First-principles data

When BiCaSn₂ in No. 63 is calculated with r²SCAN+rVV10, the magnetic moment per atom is 0.0 Bohr magnetons per atom.
We ran DFT-r2SCAN on a neutral missing S atom in As₂BaHgNa₂Ra₂S₂ in No. 164 and found that its vacancy-induced Δμ_tot is 0.00 Bohr magnetons.